{"compound": "La₄Lu₃ScO₁₂", "space_group": "#2", "method": "DFT (LDA)", "remark": "doubtful: it includes the strain energy of another functional's geometry", "mixing energy relative to LaLuO₃ and LaScO₃ in the Pnma structure [meV/atom]": 5.929}